When Ta2CrIr (P4/mmm) is calculated with r2SCAN meta-GGA, the a is 3.135 Å, the cell length c is 6.247 Å, the density is 16.39 g cm⁻³, the average nearest-neighbor distance is 2.687 Å, the minimum first-shell coordination distance d_min of Ta is 2.661 Å and the d_max from Ta to its first coordination shell is 3.302 Å.
We ran PET-OMAD-S (machine-learned potential) on Zn2SeTe (R3m) and found that its cell volume per atom is 25.2 Å³/atom.
We ran DFT (PBEsol) on Ba2Y2AgAuSe2Te4 (Amm2) (remark: without LO-TO splitting) and found that its highest phonon wavenumber at q = 0 (without LO–TO splitting) is 170 1/cm.
When CdZn3Se2STe (Cm) is calculated with rev-vdW-DF2, the heat of formation is -0.61 eV atom⁻¹.